Computed values

Formula & Method & Remark & Result \\
\hline
TbZn (110) (Pm-3m)/Bi$_{2}$S$_{3}$ (100) (Pnma) stack & r2SCAN+rVV10 & this method failed a lab check: work of separation & interfacial work of separation 2.16 J m-2 \\
I41/amd YSi2(001) on I-4 Cu2ZnSnS4(100) & r2SCAN+rVV10 with HSE06 band edges & this method failed a lab check: a barrier's change between two metals on one substrate & barrier height Φ$_{Bn}$ 0.684 eV; barrier height Φ$_{Bp}$ 0.645 eV \\
IrF$_{3}$ (10-14) (R-3c) on an InP (110) (F-43m) substrate & r2SCAN+rVV10 with HSE06 band edges & - & barrier height for holes going from IrF$_{3}$ to InP -0.471 eV; barrier height for electrons going from InP to IrF$_{3}$ 1.38 eV \\
Pnma LaInO3(100) on F-43m GaAs(110) & r2SCAN+rVV10 with HSE06 band edges & - & barrier height for holes going from LaInO$_{3}$ to GaAs -2.82 eV; barrier height for electrons going from GaAs to LaInO$_{3}$ 0.222 eV \\
Mo$_{2}$GaC (0001) (P6$_{3}$/mmc)/Cu (100) (Fm-3m) stack, lattice match 3 & r2SCAN+rVV10 & - & interfacial work of separation 4.48 J m-2; smallest cross-interface atomic separation 2.54 angstrom; contact potential V$_{c}$ 0.265 eV \\
Pm-3m LaPd3(110) on R-3m LiCoO2(10-14) & r2SCAN+rVV10 & this method failed a lab check: work of separation & interfacial work of separation 1.83 J m-2 \\
SrFI/SiH van der Waals heterostructure & r2SCAN+rVV10 with HSE06 band edges & this method failed a lab check: barrier for holes & barrier height for holes going from SiH to SrFI 1.65 eV \\
MoSe$_{2}$/HfSe$_{2}$ van der Waals heterostructure & r2SCAN+rVV10 with HSE06 band edges & this method failed a lab check: barrier for holes & barrier height for holes going from HfSe$_{2}$ to MoSe$_{2}$ -0.244 eV \\
KSnAs (10-10) (P6$_{3}$mc) on a BaSnO$_{3}$ (100) (Pm-3m) substrate & r2SCAN+rVV10 with HSE06 band edges & - & barrier height for holes going from KSnAs to BaSnO$_{3}$ 2.92 eV; barrier height for electrons going from BaSnO$_{3}$ to KSnAs 1.19 eV \\
ZnGeN$_{2}$ (010) (Pna2$_{1}$) on a Cu$_{2}$ZnSnS$_{4}$ (100) (I-4) substrate & r2SCAN+rVV10 with HSE06 band edges & - & barrier height for holes going from ZnGeN$_{2}$ to Cu$_{2}$ZnSnS$_{4}$ -1.34 eV; barrier height for electrons going from Cu$_{2}$ZnSnS$_{4}$ to ZnGeN$_{2}$ 0.593 eV \\
Zn0.375Cd0.625Se/Cd0.0625Mg0.9375S on Zn0.625Cd0.375Se(001) & HSE06 + spin-orbit coupling & - & barrier height for electrons going from Zn$_{0.375}$Cd$_{0.625}$Se to Cd$_{0.0625}$Mg$_{0.9375}$S 1.15 eV; barrier height for holes going from Zn$_{0.375}$Cd$_{0.625}$Se to Cd$_{0.0625}$Mg$_{0.9375}$S 1.36 eV; theoretical energy gap of Zn$_{0.375}$Cd$_{0.625}$Se 1.60 eV; theoretical energy gap of Cd$_{0.0625}$Mg$_{0.9375}$S 4.10 eV \\
Pnma NiSi(001) on F-43m AlSb(110) & r2SCAN+rVV10 & - & smallest cross-interface atomic separation 2.30 angstrom; interface dipole 0.237 eV \\
a-SiO$_{2}$/holmium oxide/a-HfO$_{2}$ heterostructure & r2SCAN & a learned potential made the glass & Vth change -0.288 V; thickness increase 2.47 angstrom; relative energy per cation (crystalline oxide = 0) -0.033 eV \\
BaZrO$_{3}$ (100) (Pm-3m)/CdSe (110) (F-43m) stack, lattice match 2 & r2SCAN+rVV10 & - & interfacial work of separation 0.648 J m-2; smallest cross-interface atomic separation 2.34 angstrom; interface dipole -1.49 eV \\
CuCl (110) (F-43m) on a P (010) (Cmce) substrate & r2SCAN+rVV10 with HSE06 band edges & - & barrier height for holes going from CuCl to P -0.717 eV; barrier height for electrons going from P to CuCl 1.25 eV \\
SnS2 on GaGeTe & r2SCAN+rVV10 with HSE06 band edges & unreliable, as it has next to no gap & barrier height for electrons going from GaGeTe to SnS$_{2}$ -1.17 eV \\